We ran r²SCAN+rVV10 on a Zr atom (in C7H12NOZr; bonded to O, N and 5 C, and to 2 O of the surface) of the adsorbed product of the step O-Zr(C5H5)(NMe2)2* + H2O → O-Zr(C5H5)(NMe2)(OH)* + HNMe2 (earlier: ZrCp(NMe2)3 binds at O-H and loses NMe2 as HNMe2) on amorphous InGaZnO4 with 6.9 OH per nm² (coverage 0.86 per nm²) (remark: one small patch, and a learned potential made the glass; the surface is metastable, as it has a lower form; the product may have lower forms) and found that its bond length Zr-O is 1.98 Å, its bond length Zr-N is 2.40 Å, its shortest bond length Zr-C is 2.56 Å, its longest bond length Zr-C is 2.59 Å, its shortest bond length Zr-O (to the surface) is 2.08 Å and its longest bond length Zr-O (to the surface) is 2.11 Å.